Computed values

1. V₃Cr₅ (1 1 0) (space group P4/mmm), 6.1 Å film: r²SCAN+rVV10 specific surface energy 3.7 J/m²
2. Y₆Pd₄MgGa (space group I4/mmm): LAK (remark: doubtful: it includes the strain energy of another functional's geometry) formation enthalpy -0.7 eV per atom
3. CoPt₂Cu₂ (space group R3̄m): GGA-PBEsol cell length a 2.670 angstrom, unit cell dimension c 31.43 angstrom, ρ 14.79 g cm⁻³, average nearest-neighbor distance ⟨d_NN⟩ 2.557 angstrom, minimum atomic pair distance r_min 2.484 angstrom
4. Be₂Hf (space group P6/mmm), Li_{Be} defect, 1 in 24: r²SCAN energy of substitution 1.8 eV